* monolayer ZrOI2 in the NbOI2 structure, structural relaxation initialized in a polar state: r²SCAN+rVV10 (remark: not checked against measurements; it has no polar well) Zr-O distance (Zr with 6 neighbors) 1.99 Å, Zr-I distance (Zr with 6 neighbors) 2.94 Å
* fourth transition state (TS4) of HF2⁻ attack on the Zr-O bond of the ZrO2 model cluster Zr(OH)3-OZr(OH)3 in water, 1 further explicit water, etchant at 1 mol/L, a path on which the metal first binds the new group; at this point: Zr-O breaks: B3LYP-D4/C-PCM Zr-O distance (bond to the leaving group) 3.205 Å, magnitude of the imaginary frequency 101 cm-1
* Zr(OH)3Cl + H2O → Zr(OH)4 + HCl (gas-phase protonolysis): ωB97X-D3(BJ) Zr-O distance (new bond in the first product) 1.93 Å, Zr-O Mayer bond order (new bond in the first product) 0.88, Hirshfeld charge on the Zr in the first product 0.88 e, H-Cl distance (new bond in the second product) 1.28 Å, H-Cl Mayer bond order (new bond in the second product) 0.99
* TS1 structure for attack of HF on Zr(OH)2F-OZr(OH)3 (a molecular model of ZrO2) leading to Zr–O cleavage in water, 3 further explicit waters, etchant at 1 mol/L, a path on which the metal first binds the new group; at this point: Zr-F forms: B3LYP-D4/C-PCM Zr-O distance (bond to the leaving group) 1.961 Å, magnitude of the imaginary frequency 85 cm-1, Zr-F distance (forming bond) 3.096 Å, angle between the forming bond and the bond to the leaving group 81 degrees
* the second transition state in the aqueous cleavage of the Zr-O bond of Zr(OH)3-OZr(OH)3 (a cluster model of ZrO2) by oxalic acid, 3 further explicit waters, etchant at 1 mol/L, a path on which the metal first binds the new group; at this point: Zr-O forms: B3LYP-D4/C-PCM Zr-O distance (bond to the leaving group) 2.135 Å, magnitude of the imaginary frequency 98 cm-1, Zr-O distance (forming bond) 3.159 Å, angle between the forming bond and the bond to the leaving group 64 degrees
* TS2 for Zr–O bond cleavage in Zr(OH)3-OZr(OH)3 (ZrO2 cluster model) by aqueous HF2⁻, 2 further explicit waters, etchant at 1 mol/L, a path on which the metal first binds the new group; at this point: Zr-F forms: B3LYP-D4/C-PCM Zr-O distance (bond to the leaving group) 1.928 Å, magnitude of the imaginary frequency 87 cm-1, Zr-F distance (forming bond) 3.088 Å, angle between the forming bond and the bond to the leaving group 79 degrees
* the second intermediate in the aqueous cleavage of the Zr-O bond of Zr(OH)3-OZr(OH)3 (a cluster model of ZrO2) by acetic acid, 3 further explicit waters, etchant at 1 mol/L, a path on which the metal first binds the new group; at this point: with the bond whole and a new group other than water on the metal: B3LYP-D4/C-PCM Zr-O distance (bond to the leaving group) 2.461 Å
* third transition state in the aqueous cleavage of the Zr-O bond of ZrF3-OSi(OH)3 (a cluster model of a silicate of Zr) by HF2⁻, 3 further explicit waters, etchant at 1 mol/L, a path on which the metal first binds the new group; at this point: H transfer: B3LYP-D4/C-PCM Zr-O distance (bond to the leaving group) 2.239 Å, magnitude of the imaginary frequency 317 cm-1